{"formula": "gaseous GeMe2(NMe2)", "case": "name: (dimethylamido)dimethylgermanium", "xc": "ωB97M-V//ωB97X-D3(BJ)", "remark": "not checked against measurements", "vertical ionization energy [eV]": 6.68, "adiabatic ionization energy [eV]": 5.68, "vertical electron affinity [eV]": 0.58, "adiabatic electron affinity [eV]": 1.32, "anion vertical detachment energy [eV]": 2.10}
{"formula": "otherwise H-covered (0001) surface of 4H-SiC", "case": "reaction SiHCl(g) → SiHCl* (addition to dangling bonds; one Si atom bonds to the bare site) at a bare Si atom, adjacent Si-H group, surface supercell of 0.98 nm²", "xc": "RPBE//r²SCAN+rVV10", "remark": "not checked against measurements", "reaction energy (from the separated reactants to the product) [eV]": -1.46}
{"formula": "gas-phase dissociation Ta(NtBu)(OH)⁻ → Ta(NtBu)⁻ + OH", "xc": "ωB97M-V//ωB97X-D3(BJ)", "remark": "not checked against measurements", "dissociation energy at 0 K [eV]": 5.67}
{"formula": "amorphous SiO2 with 4.1 OH per nm²", "case": "bis(cyclopentadienyl)ruthenium adsorbed on a full inhibitor layer of (dimethylamino)trimethylsilane (bound by SiMe3(NMe2) + H* → SiC3H9* + C2H7N; 2.8 per nm²), less one molecule per cell,, 1.45 nm² cell", "xc": "ωB97M-V//r²SCAN+rVV10", "remark": "not checked against measurements; one patch of a glass that a learned potential made; the slab has a lower form", "molecular adsorption energy (negative if bound) [eV]": -0.77}
{"formula": "bare Al(111)", "case": "surface Al atom (bonded to 9 Al, and to C of the adsorbate; 0.1 Å above the adsorbate-free surface's top heavy atom; one of 3 alike) beside reacted CF2 (split into CF (on Al) and F (on Al)), coverage 0.91 per nm²", "xc": "r²SCAN ΔSCF on r²SCAN+rVV10 geometries", "remark": "its lab check passed, but had no case like this; other products may be lower", "core-level Al 2p3/2 binding energy (from the Fermi level, calibrated to one measured line) [eV]": 72.53, "core-level Al 2p3/2 binding-energy shift (relative to the substrate's own line) [eV]": -0.12, "initial-state part of the Al 2p3/2 shift (relative to the substrate's own line) [eV]": -0.19, "final-state (screening) part of the Al 2p3/2 shift (relative to the substrate's own line) [eV]": 0.07}
{"formula": "OH-terminated m-ZrO2(-111) (4.5 bridging OH nm⁻²)", "case": "C atom (in C12H33HfN4; bonded to 2 H, N and C; one of 4 alike) of reacted Hf(NEtMe)4 (turned into C12H33HfN4 (with H from the slab, on O and Zr)), adsorbed at an areal density of 0.75/nm²", "xc": "PBEsol ΔSCF on r²SCAN+rVV10 geometries", "remark": "not checked against measurements; other products may be lower", "core-level C 1s binding-energy shift (relative to C bonded to 2 H, N and C in gaseous Hf(NEtMe)4) [eV]": -0.42}
{"formula": "Pt(111) (clean surface)", "case": "reaction butanal → C4H7O* + H* (by C-H scission), 1.07 nm² supercell", "xc": "RPBE//r²SCAN+rVV10", "remark": "not checked against measurements; its electronic state is in doubt", "reaction energy (from the separated reactants to the adsorbed products) [eV]": -0.34}
{"formula": "amorphous indium gallium zinc oxide with an atomic ratio of In:Ga:Zn = 1:4:1", "case": "Ga atom (bonded to 5 O; 3.51 Å from the defect) at interstitial H (charge -1; as a hydroxyl; nearest metals Ga at 2.6 Å, In at 2.7 Å, In at 2.8 Å, In at 2.9 Å and Zn at 2.9 Å)", "xc": "r²SCAN", "remark": "not checked against measurements; a learned potential made the glass; metals trap two of the electrons, and in HSE06 such forms are almost never as stable as charge +1; includes a lasting rearrangement of the glass; without the cell's charged background, about 0.2 eV higher per unit of positive charge; with the core hole its sign may differ", "initial-state Ga 1s binding-energy shift (relative to its element's mean in the defect-free film) [eV]": 0.15, "initial-state Ga 1s binding-energy shift (relative to the same atom without the defect) [eV]": -0.11}
{"formula": "gas-phase dissociative electron attachment e⁻ + AlCl2(OiPr) → AlCl(OiPr)⁻ + Cl", "xc": "r²SCAN-D4//ωB97X-D3(BJ)", "remark": "not checked against measurements", "thermochemical threshold energy at 0 K [eV]": 3.18}
{"formula": "Si(100)-(2×1), with one H on each dimer atom", "case": "etch step H2O2(g) → H2O (near the surface, with no covalent bond to it) + O (on the site's own Si and its neighbour Si), with the surface's Si-Si parted (the first reaction of H2O2 near the Si-O back bond of (*O)(*Si)(*SiH)SiH; O inserted in one of its back bonds), 1.18 nm² cell", "xc": "HSE06-D3(BJ)//r²SCAN+rVV10 with a ωB97M-V cluster correction", "remark": "r2SCAN+rVV10 missed its lab check on barriers; another bond may react more easily", "activation barrier (from the adsorbed state) [eV]": 1.16, "transition-state energy (relative to the separated reactants) [eV]": 0.82, "reverse barrier [eV]": 6.74, "overall barrier (largest rise from any state to a later one) [eV]": 1.16}
{"formula": "C40 vanadium disilicide", "sg": "P6_222", "case": "r2SCAN lattice parameters and atomic positions", "xc": "PBEsol", "ballistic conductance per area (across the (0001) plane) [×10¹⁵ S/m²]": 0.438, "ballistic conductance per area (across the (10-10) plane) [×10¹⁵ S/m²]": 0.425, "ballistic conductance per area (across the (11-20) plane) [×10¹⁵ S/m²]": 0.431, "ballistic conductance per area (across the (10-11) plane) [×10¹⁵ S/m²]": 0.461}
{"formula": "CaNi2Ge2", "sg": "I4/mmm", "xc": "LAK", "remark": "not checked against measurements", "Fermi surface area summed over both spins [Å⁻²]": 31.3, "mean Fermi velocity [×10⁵ m/s]": 5.69, "density of states at the Fermi level [states/(eV atom)]": 0.584}
{"formula": "gaseous BEt3", "case": "name: triethylborane", "xc": "ωB97M-V//ωB97X-D3(BJ)", "C 2p share of the orbital emptied by vertical ionization [%]": 63, "H 1s share of the orbital emptied by vertical ionization [%]": 17, "B 2p share of the orbital emptied by vertical ionization [%]": 16, "root-mean-square radius of the orbital emptied by vertical ionization [Å]": 2.0}
{"formula": "PF2(a) → PF(a) + F(a) on the (110) face of CsCl-prototype RuSi terminated by both Ru and Si", "xc": "rev-vdW-DF2", "remark": "this method missed its lab check", "activation barrier from the adsorbed reactant [eV]": 0.79}
{"formula": "HfO2", "sg": "Pca21", "case": "Si on Hf's site next to Si on Hf's site, in its lowest form at each charge", "xc": "DD-r²SCAN", "remark": "not checked against measurements", "relaxation volume (charge -2, Fermi level at the valence band top) [Å³]": 10.0, "relaxation volume (charge -2, Fermi level at the conduction band bottom) [Å³]": 6.3, "slope of the formation energy with tensile biaxial strain in the (001) plane (charge -2, Fermi level at the valence band top) [meV/%]": -216, "slope of the formation energy with tensile strain under uniaxial stress along [100] (charge -2, Fermi level at the valence band top) [meV/%]": -74}
{"formula": "gaseous PH2(OH)", "case": "name: hydroxyphosphine", "xc": "ωB97X-D3(BJ)", "P-H distance (center to ligand) [Å]": 1.419, "P-O distance [Å]": 1.658, "H-P-H angle [degrees]": 93, "H-P-O angle [degrees]": 99}
{"formula": "reaction tmm* + O* → CH2C(CH)CH2* + OH* on Mo(111)", "case": "tmm: trimethylenemethane", "xc": "r²SCAN+rVV10//rev-vdW-DF2", "remark": "not checked against measurements", "reaction energy (each species adsorbed separately) [eV]": 0.60}
{"formula": "the gas-phase dissociation SnMe2F2 → SnMeF2 + CH3", "xc": "B2GP-PLYP-D3(BJ)//ωB97X-D3(BJ)", "remark": "not checked against measurements", "bond dissociation energy at 0 K [eV]": 2.89}
{"formula": "the aqueous cleavage of the Si-Si bond of SiHF-Si on an edge of a ten-atom cage cut from silicon and capped with H, as on a (100) face (a cluster model of silicon) by OH⁻", "case": "3 further explicit waters, etchant at 1 mol/L, associative path", "xc": "ωB97M-V/SMD//B3LYP-D4", "remark": "this method missed its lab check; no saddle was found, so a constrained structure stands in for it", "electronic energy of the second transition state relative to the separated reactants (Si-Si breaks) [kJ/mol]": -89.2}
{"formula": "5-layer stack of BN in Ab Ca Ab Ba Ab stacking", "case": "atomic planes listed from the bottom, A/B/C for anions and a/b/c for cations", "xc": "HSE06 on r²SCAN+rVV10 geometries", "remark": "not checked against measurements", "conduction band minimum relative to the vacuum above (at M) [eV]": -1.030, "share of the conduction band minimum on layer 1 from the bottom [%]": 2, "share of the conduction band minimum on layer 2 from the bottom [%]": 13, "share of the conduction band minimum on layer 3 from the bottom [%]": 32, "share of the conduction band minimum on layer 4 from the bottom [%]": 40, "share of the conduction band minimum on layer 5 from the bottom [%]": 12}
{"formula": "(001)-(2×1) surface of Ge, clean away from the reaction site", "case": "reaction SiH3* → SiH2* + H* (decomposition of an adsorbed fragment; the group's H moves to a surface Ge atom that is bonded to its site, and its Si atom bonds to a surface Ge atom that is bonded to its site) at neighbouring atoms of two dimers in one row (Ge-SiH3 and Ge-H), 2.56 nm² surface cell", "xc": "rev-vdW-DF2//r²SCAN+rVV10", "remark": "not checked against measurements", "reaction energy (to the product, at the best site found) [eV]": 0.00}
{"formula": "gas-phase reaction SiH3Et → SiH2 + C2H6", "xc": "transition-state theory on r²SCAN-D4//PBE0-D3(BJ)", "remark": "not checked against measurements", "log10 of the high-pressure rate constant in s⁻¹ (200 °C)": -16.4, "log10 of the high-pressure rate constant in s⁻¹ (300 °C)": -11.1, "log10 of the high-pressure rate constant in s⁻¹ (400 °C)": -7.4}
{"formula": "gaseous SnEtCl⁺", "case": "doublet, cation of: chloro(ethyl)tin", "xc": "ωB97X-D3(BJ)", "zero-point energy [eV]": 1.758}
{"formula": "gas-phase dissociation WF6(NHMe2) → WF6 + HNMe2", "xc": "r²SCAN-D4//ωB97X-D3(BJ)", "remark": "not checked against measurements", "bond dissociation energy at 0 K [eV]": 0.68}
{"formula": "CsCl-type YTl", "case": "r2SCAN lattice parameters and atomic positions", "xc": "HSE06 + Boltzmann transport with a constant mean free path", "remark": "not checked against measurements", "transverse orbital magnetoresistance Δρ/ρ (averaged over three axes, with field times mean free path at 100 T nm) [%]": 0.62, "transverse orbital magnetoresistance Δρ/ρ (averaged over three axes, with field times mean free path at 1000 T nm) [%]": 36, "longitudinal orbital magnetoresistance Δρ/ρ (averaged over three axes, with field times mean free path at 100 T nm) [%]": 0.31, "longitudinal orbital magnetoresistance Δρ/ρ (averaged over three axes, with field times mean free path at 1000 T nm) [%]": 16}
{"formula": "Ba+Mo co-substituted HfO2 with the tetragonal P42/nmc structure (cation-site fractions: 6.25% Ba, 6.25% Mo)", "case": "no applied stress, one SQS realization with cell contents Hf28Ba2Mo2O64", "xc": "r²SCAN+rVV10", "remark": "the tetragonal cell is distorted, and is tetragonal only on average", "volume per cation site [Å³]": 34.24}
{"formula": "H at a Σ = 13 (510)[001] symmetric tilt GB in face-centred cubic Cu", "case": "one solute per 0.98 nm² of boundary area", "xc": "RPBE", "remark": "only its sign in r2SCAN was checked against measurements", "Rice-Wang change in the work of separation per solute atom (negative if embrittling) (solute left where the cleavage finds it) [eV]": -0.31}
{"formula": "wurtzite zinc monoxide", "case": "Bi_Zn center, global-minimum configuration found for each charge state", "xc": "HSE06", "remark": "not checked against measurements", "change in formation energy at a hydrostatic volume change of -1.5% (charge +1, Fermi level at the valence band top) [meV]": 204, "change in formation energy at a hydrostatic volume change of +1.5% (charge +1, Fermi level at the valence band top) [meV]": -197, "change in formation energy at -2% biaxial strain in the (001) plane (charge +1, Fermi level at the valence band top) [meV]": 282, "change in formation energy at +2% biaxial strain in the (001) plane (charge +1, Fermi level at the valence band top) [meV]": -351, "change in formation energy at -1% strain under uniaxial stress along [100] (charge +1, Fermi level at the valence band top) [meV]": 59, "change in formation energy at +1% strain under uniaxial stress along [100] (charge +1, Fermi level at the valence band top) [meV]": -32}
{"formula": "amorphous indium gallium zinc oxide with an atomic ratio of In:Ga:Zn = 2:2:1", "case": "Ga atom (bonded to 4 O; 3.68 Å from the defect) at interstitial H (charge -1; as H on metal; nearest metals In at 1.9 Å, In at 2.0 Å, In at 2.8 Å, In at 3.1 Å and In at 3.4 Å)", "xc": "r²SCAN", "remark": "such values missed their lab check; a learned potential made the glass; usually not the lowest form at this charge", "quadrupole coupling C_Q of ⁷¹Ga [MHz]": 15.6, "field-gradient asymmetry η": 0.70}
{"formula": "bare W(110)", "case": "surface W atom (bonded to H and 10 W; level with the adsorbate-free surface's top heavy atom; one of 2 alike) beside intact adsorbed HfCp(NMe2)3, coverage 0.88 per nm²", "xc": "RPBE ΔSCF on r²SCAN+rVV10 geometries", "remark": "its lab check passed, but had no case like this", "core-level W 4f7/2 binding energy (from the Fermi level, calibrated to one measured line) [eV]": 31.11, "core-level W 4f7/2 binding-energy shift (relative to the substrate's own line) [eV]": -0.29}
{"formula": "reaction Cu(P(CH3)3)(acac)* → Cu(acac)* + P(CH3)3* on Al-terminated θ-CuAl2(001)", "case": "acac: acetylacetonate", "xc": "harmonic transition-state theory on rev-vdW-DF2", "remark": "this method missed its lab check on barriers; a bond is so stretched that an adsorbate may be little more than its pieces; the barrier may be far too high, as the path may not begin at the reactant's lowest pose", "log10 of the forward rate constant in s⁻¹ (200 °C)": 5.5, "log10 of the forward rate constant in s⁻¹ (300 °C)": 6.7, "log10 of the forward rate constant in s⁻¹ (400 °C)": 7.6}
{"formula": "amorphous In-Ga-Zn oxide (In:Ga:Zn = 1:3:2)", "case": "Ga atom (bonded to 4 O; to 5 O without the defect; 3.67 Å from the defect) at an O vacancy (charge 0; the missing O was bonded to 1 In, 1 Ga and 1 Zn; nearest metals Zn at 1.5 Å, Ga at 1.6 Å, In at 2.5 Å, Ga at 3.1 Å and Ga at 3.1 Å)", "xc": "r²SCAN", "remark": "such values missed their lab check; a learned potential made the glass", "quadrupole coupling C_Q of ⁷¹Ga [MHz]": -26.1, "field-gradient asymmetry η": 0.30}